DFT results

r2SCAN predicts that Au5RhLa8 (space group I-4, #82) has a DOS(EF) (with SOC) of 1.15 per eV per atom.

r2SCAN predicts that SnRh2As (space group Pmn21, #31) has a DOS(EF) (with SOC) of 0.19 per eV per atom.

r2SCAN gives PtNi2Co (space group I-4m2, #119) a DOS(EF) (with SOC) of 0.99 per eV per atom and a cohesive energy Ec including the spin-orbit interaction of 4.81 eV atom⁻¹.

r2SCAN predicts that LaPt2In (space group R-3m) has a DOS(EF) (with SOC) of 0.46 per eV per atom.

r2SCAN predicts that Au3Ag3Mg10 (space group P-62m, #189) has a DOS(EF) (with SOC) of 0.29 per eV per atom.

r2SCAN gives Au3Sr2Sb (space group Fmmm, #69) a DOS(EF) (with SOC) of 0.34 per eV per atom.

r2SCAN predicts that PaMn4HgS8 (space group R3m, #160) has a DOS(EF) (with SOC) of 0.30 per eV per atom.

r2SCAN gives W3B (space group Cmcm, #63) a DOS(EF) (with SOC) of 0.48 per eV per atom and a cohesive energy Ec including the spin-orbit interaction of 7.37 eV atom⁻¹.

r2SCAN predicts that Fe2NiPt (space group I4/mmm) has a DOS(EF) (with SOC) of 0.63 per eV per atom and a cohesive energy Ec including the spin-orbit interaction of 4.96 eV atom⁻¹.

r2SCAN gives Al5CuIrSr (space group Imm2, #44) a DOS(EF) (with SOC) of 0.28 per eV per atom.

r2SCAN gives WPt6Zn (space group P4/mmm) a DOS(EF) (with SOC) of 0.49 per eV per atom and a cohesive energy Ec including the spin-orbit interaction of 5.33 eV atom⁻¹.

r2SCAN predicts that PdPt2Ga2 (space group C2/m) has a DOS(EF) (with SOC) of 0.26 per eV per atom.

r2SCAN predicts that ScPtAuIn (space group F-43m) has a DOS(EF) (with SOC) of 0.43 per eV per atom.

r2SCAN predicts that In3IrNa (space group Cmmm, #65) has a DOS(EF) (with SOC) of 0.39 per eV per atom.

r2SCAN gives KFrN4 (space group I41/amd, #141) a DOS(EF) (with SOC) of 0.48 per eV per atom.

r2SCAN predicts that IrNiFe (space group Imm2, #44) has a DOS(EF) (with SOC) of 0.94 per eV per atom and a cohesive energy Ec including the spin-orbit interaction of 5.23 eV atom⁻¹.

r2SCAN gives Rh3NbTa2 (space group Pmma, #51) a DOS(EF) (with SOC) of 0.77 per eV per atom and a cohesive energy Ec including the spin-orbit interaction of 6.67 eV atom⁻¹.

r2SCAN gives Y12Cu6Sn (space group Im-3) a DOS(EF) (with SOC) of 0.75 per eV per atom.

r2SCAN gives AuPtCaSb2 (space group P21/m, #11) a DOS(EF) (with SOC) of 0.26 per eV per atom.

r2SCAN gives ordered Hf0.5Ti0.5AgGe2 (space group P4mm, #99) a DOS(EF) (with SOC) of 0.40 per eV per atom.

r2SCAN gives PtBa3Ge3 (space group C2/m, #12) a DOS(EF) (with SOC) of 0.35 per eV per atom.

r2SCAN predicts that Rh4SiSb3 (space group Pm, #6) has a DOS(EF) (with SOC) of 0.34 per eV per atom.

r2SCAN predicts that Al16Os7Sc6 (space group Fm-3m, #225) has a DOS(EF) (with SOC) of 0.55 per eV per atom and a cohesive energy Ec including the spin-orbit interaction of 5.34 eV atom⁻¹.

r2SCAN predicts that Pd2Ni2TiHf2As4 (space group Pm, #6) has a DOS(EF) (with SOC) of 0.10 per eV per atom.